With MACE-MPA-0 (machine-learned potential), we obtain for GeNaO (space group #139) an enthalpy of formation of -1.14 eV atom⁻¹.

Calculations on Pd2AgSn (space group P4/mmm) with RPA@r²SCAN (remark: doubtful: it includes the strain energy of another functional's geometry) yield an enthalpy of formation of -0.38 eV atom⁻¹.

With MACE-MPA-0 (machine-learned potential), we obtain for Ba3Al2Se6 (space group I4/mmm) an enthalpy of formation of -1.49 eV atom⁻¹.

Calculations on Bi₃CsSn₄ (space group #123) with PBEsol yield an enthalpy of formation of -0.07 eV atom⁻¹.

With RPA@r²SCAN, we obtain for Al₄Ir₃Ti (space group #10) an enthalpy of formation of -0.75 eV atom⁻¹.

Calculations on La2In2Ge2O (space group I4/mmm) with HSE06 yield an enthalpy of formation of -0.87 eV atom⁻¹.

With HSE06, we obtain for HfSn3S7Se (space group R3m) an enthalpy of formation of -0.69 eV atom⁻¹.

With HSE06, we obtain for O₆PbSr₂Zr (space group #12) an enthalpy of formation of -2.55 eV atom⁻¹.

Calculations on CrSe₄V₄ (space group #87) with r2SCAN yield an enthalpy of formation of -0.68 eV atom⁻¹.

With PBEsol, we obtain for Ag₃Pt₅Sn₄Zr₄ (space group #215) an enthalpy of formation of -0.58 eV atom⁻¹.

Calculations on Co₃Ni (space group #129) with MS2 (remark: doubtful: it includes the strain energy of another functional's geometry) yield an enthalpy of formation of -0.09 eV atom⁻¹.

With PBEsol, we obtain for Ti4GaSn (space group P-6m2) an enthalpy of formation of -0.41 eV atom⁻¹.

With PBEsol, we obtain for Ag₅Mg₄Ta (space group #123) an enthalpy of formation of -0.09 eV atom⁻¹.

With HSE06, we obtain for Ba2TlSbO6 (space group R-3) an enthalpy of formation of -1.91 eV atom⁻¹.

Calculations on Al₂CMo₆ (space group #139) with PBEsol yield an enthalpy of formation of -0.02 eV atom⁻¹.

Calculations on CoIrPt2Cu2 (space group C2/m) with rMS-RPBEl (remark: doubtful: it includes the strain energy of another functional's geometry) yield an enthalpy of formation of -0.05 eV atom⁻¹.

Calculations on CdO₆Sc₂Sn (space group #146) with PBEsol yield an enthalpy of formation of -2.55 eV atom⁻¹.

Calculations on CoPtRu₅Ta₅ (space group #44) with r²SCAN+rVV10 yield an enthalpy of formation of -0.37 eV atom⁻¹.

Calculations on Pb₂S₄SnZn (space group #25) with LDA (remark: doubtful: it includes the strain energy of another functional's geometry) yield an enthalpy of formation of -0.50 eV atom⁻¹.

With LDA, we obtain for HfO₄Pt (space group #109) (remark: doubtful: it includes the strain energy of another functional's geometry) an enthalpy of formation of -2.29 eV atom⁻¹.

With PBEsol, we obtain for CGa₂GeMn₄ (space group #164) an enthalpy of formation of -0.11 eV atom⁻¹.

With RPA@r²SCAN, we obtain for Ag₇Tl (space group #225) an enthalpy of formation of 0.02 eV atom⁻¹.

Calculations on Pt₃Sb₄Sr₂ (space group #115) with PET-OMat-S (machine-learned potential) yield an enthalpy of formation of -0.68 eV atom⁻¹.

With PBEsol+D3, we obtain for NaCaP (space group F-43m) an enthalpy of formation of -0.90 eV atom⁻¹.